Computed values

formula  system  method  remark  result
CH3CH2I* dissociation to CH3CHI* + H* on I/Mo(110) with 5.3 I atoms/nm²  A = 1.12 nm²  harmonic transition-state theory on r2SCAN+rVV10//rev-vdW-DF2  the same calculation in rev-vdW-DF2 missed its lab check on clean surfaces' barriers; the barrier may be too high, as the path starts above the reactants' lowest state; the layer rearranges into a higher form than its reference, and a lower one may exist  base-10 logarithm of the forward reaction rate constant in s⁻¹ at 200 °C 0.6; base-10 logarithm of the forward reaction rate constant in s⁻¹ at 300 °C 2.7; base-10 logarithm of the forward reaction rate constant in s⁻¹ at 400 °C 4.1; log10 of the reactive sticking coefficient at 300 °C, neglecting site blocking by the layer -6.2
cyclo[C(CHCH2)CH(O)CHCHCH]* + O* → cyclo[C(CHCH)CH(O)CHCHCH]* + OH* on Rh(100)  -  harmonic transition-state theory on r2SCAN+rVV10//rev-vdW-DF2  the same calculation in rev-vdW-DF2 missed its lab check on barriers  log10(kf/s⁻¹) at 200 °C, per site at unit coverages -0.2; log10(kf/s⁻¹) at 300 °C, per site at unit coverages 2.0; log10(kf/s⁻¹) at 400 °C, per site at unit coverages 3.5; common logarithm of the rate constant of the back reaction in s⁻¹ per site, at 300 °C and unit coverages 1.5
elementary step Ru(acac)2(CO)2* → Ru(acac)2(CO)* + CO* on Ru(10-15) with 5.9 O nm⁻² preadsorbed  1.69 nm² cell, acac: acetylacetonate  harmonic transition-state theory on RPBE//rev-vdW-DF2  the layer rearranges into a higher form than its reference, and a lower one may exist; the search may have missed a lower arrangement of the layer; may be too fast, as any rise to the separated fragments isn't counted; the reactant is unbound in this method, so this means little  base-10 logarithm of the forward reaction rate constant in s⁻¹ at 200 °C 13.0; base-10 logarithm of the forward reaction rate constant in s⁻¹ at 300 °C 13.1; base-10 logarithm of the forward reaction rate constant in s⁻¹ at 400 °C 13.1
Ir(CH2CHCH2)(CO)3(a) → Ir(CH2CCH2)(CO)3(a) + H(a) on the Ir(211) surface with a preadsorbed hydrogen density of 5.5 atoms/nm²  A = 1.82 nm²  harmonic transition-state theory on optB88-vdW//rev-vdW-DF2  the same calculation in rev-vdW-DF2 missed its lab check on clean surfaces' barriers; an adsorbed state may be short-lived; it may split as it lands; may be too fast, as any rise to the separated fragments isn't counted  base-10 logarithm of the forward reaction rate constant in s⁻¹ at 200 °C 9.3; base-10 logarithm of the forward reaction rate constant in s⁻¹ at 300 °C 9.8; base-10 logarithm of the forward reaction rate constant in s⁻¹ at 400 °C 10.1